r2SCAN+U+rVV10 predicts that calcium nickel fluoride (Ca2NiF6) (space group P-3, trigonal) (remark: the magnetic order is undecided) has a maximum local magnetic moment of 1.76 μ_B, a magnetic polarization J of 0.23 T and a min(E_non-FM) − EFM of 0.0 meV per magnetic atom.
r2SCAN+U predicts that barium scandium titanium oxide (Ba3ScTi2O9) (space group Cmcm, orthorhombic) has a maximum local magnetic moment of 0.44 μ_B, a magnetic polarization J of 0.00 T and a min(E_non-FM) − EFM of -2 meV per magnetic atom.
r2SCAN+U gives vanadium oxide (VO) (space group C2/m, monoclinic) a maximum local magnetic moment of 1.82 μ_B, a magnetic polarization J of 0.00 T, a Fermi-level spin polarization magnitude of 0.00 % and a min(E_non-FM) − EFM of -287 meV per magnetic atom.
DFT-r2SCAN predicts that the Co-Ni compound CoNi2 (space group P-3m1, trigonal) has a maximum local magnetic moment of 1.99 μ_B, a magnetic polarization J of 1.21 T, a Fermi-level spin polarization magnitude of 72 % and a min(E_non-FM) − EFM of 29 meV per magnetic atom.
DFT-HSE06 predicts that magnesium zinc nickel oxide (Mg7Zn3Ni5O15) (space group I4mm, tetragonal) has a maximum local magnetic moment of 1.68 μ_B and a magnetic polarization J of 0.00 T.
DFT-r2SCAN predicts that the Ni-Au compound NiAu3 (space group P4/mmm, tetragonal) has a maximum local magnetic moment of 0.57 μ_B, a magnetic polarization J of 0.00 T, a Fermi-level spin polarization magnitude of 0.00 % and a min(E_non-FM) − EFM of -18 meV per magnetic atom.
r2SCAN+rVV10 gives potassium barium iron sulfide (KBa15Fe8S32) (space group Cm, monoclinic) a maximum local magnetic moment of 3.17 μ_B, a magnetic polarization J of 0.00 T, a Fermi-level spin polarization magnitude of 4 % and a min(E_non-FM) − EFM of -28 meV per magnetic atom.
DFT-r2SCAN predicts that tungsten oxide (W8O25) (space group P-4, tetragonal) (remark: the magnetic order is undecided) has a maximum local magnetic moment of 0.57 μ_B, a magnetic polarization J of 0.02 T and a min(E_non-FM) − EFM of 0.0 meV per magnetic atom.
DFT-r2SCAN gives TlV8Se14S2 (space group Pmm2, orthorhombic) a maximum local magnetic moment of 1.16 μ_B and a magnetic polarization J of 0.00 T.
HSEsol gives Pb12Ti11TcO35F (space group Fmm2, orthorhombic) (remark: the magnetic order is undecided) a maximum local magnetic moment of 2.20 μ_B and a magnetic polarization J of 0.06 T.
DFT-r2SCAN predicts that the Mg-Ti-Fe-Zn compound MgTi3Fe2Zn (space group Cmmm, orthorhombic) (remark: the magnetic order is undecided) has a maximum local magnetic moment of 1.74 μ_B, a magnetic polarization J of 0.00 T and a Fermi-level spin polarization magnitude of 0.00 %.
DFT-r2SCAN gives YCu3V4O12 (space group Im-3) a maximum local magnetic moment of 0.86 μ_B, a magnetic polarization J of 0.12 T and a Fermi-level spin polarization magnitude of 100 %.
DFT-r2SCAN predicts that barium gadolinium nickel oxide (BaGd2NiO5) (space group Immm, orthorhombic) has a maximum local magnetic moment of 6.86 μ_B, a magnetic polarization J of 0.00 T and a min(E_non-FM) − EFM of -32 meV per magnetic atom.
DFT-r2SCAN gives Ti13Rh4Pt15N6 (space group Pm-3m) (remark: the magnetic order is undecided) a maximum local magnetic moment of 0.08 μ_B, a magnetic polarization J of 0.02 T and a Fermi-level spin polarization magnitude of 14 %.
DFT-r2SCAN predicts that the Mn-Ga compound MnGa (space group Pnma, orthorhombic) has a maximum local magnetic moment of 3.48 μ_B, a magnetic polarization J of 0.00 T, a Fermi-level spin polarization magnitude of 0.00 % and a min(E_non-FM) − EFM of -24 meV per magnetic atom. When MnGa (L1_0, P4/mmm) is measured, the saturation magnetisation is 0.78 T.
DFT-r2SCAN predicts that titanium bismuth oxide (Ti2BiO) (space group Cmcm, orthorhombic) (remark: the magnetic order is undecided) has a maximum local magnetic moment of 0.19 μ_B, a magnetic polarization J of 0.00 T, a Fermi-level spin polarization magnitude of 0.00 % and a min(E_non-FM) − EFM of -5 meV per magnetic atom.
DFT-r2SCAN predicts that scandium hafnium titanium nitride (ScHf6TiN10) (space group P-1, triclinic) has a maximum local magnetic moment of 0.35 μ_B, a magnetic polarization J of 0.00 T and a min(E_non-FM) − EFM of -25 meV per magnetic atom.
DFT-r2SCAN gives vanadium gallium oxide (V5Ga3O) (space group P6_3/mcm, hexagonal) a maximum local magnetic moment of 1.26 μ_B, a magnetic polarization J of 0.00 T, a Fermi-level spin polarization magnitude of 0.00 % and a min(E_non-FM) − EFM of -41 meV per magnetic atom.
DFT-r2SCAN predicts that the Zr-Mn-Al compound ZrMnAl (space group Cmcm, orthorhombic) has a maximum local magnetic moment of 3.48 μ_B, a magnetic polarization J of 0.09 T, a Fermi-level spin polarization magnitude of 25 % and a min(E_non-FM) − EFM of -24 meV per magnetic atom.
DFT-r2SCAN gives chromium rhenium boride (CrReB4) (space group Pmma, orthorhombic) a maximum local magnetic moment of 0.83 μ_B, a magnetic polarization J of 0.00 T, a Fermi-level spin polarization magnitude of 0.00 % and a min(E_non-FM) − EFM of -26 meV per magnetic atom.
DFT-r2SCAN gives gadolinium copper oxide (Gd4Cu2O) (space group I4/mmm, tetragonal) (remark: the magnetic order is undecided) a maximum local magnetic moment of 7.10 μ_B, a magnetic polarization J of 0.00 T, a Fermi-level spin polarization magnitude of 0.00 % and a min(E_non-FM) − EFM of -2 meV per magnetic atom.
DFT-r2SCAN gives rhenium oxide (ReO2) (space group Pbcn, orthorhombic) a maximum local magnetic moment of 0.36 μ_B, a magnetic polarization J of 0.00 T and a min(E_non-FM) − EFM of -31 meV per magnetic atom.
DFT-r2SCAN predicts that iron gallium germanide (Fe9GaGe2) (space group P6_3/mmc, hexagonal) has a maximum local magnetic moment of 2.67 μ_B, a magnetic polarization J of 1.81 T, a Fermi-level spin polarization magnitude of 18 % and a min(E_non-FM) − EFM of 64 meV per magnetic atom.
DFT-HSE06 predicts that lithium iron oxide (Li2FeO2) (space group C2/m, monoclinic) has a maximum local magnetic moment of 3.35 μ_B, a magnetic polarization J of 0.00 T and a min(E_non-FM) − EFM of -1 meV per magnetic atom.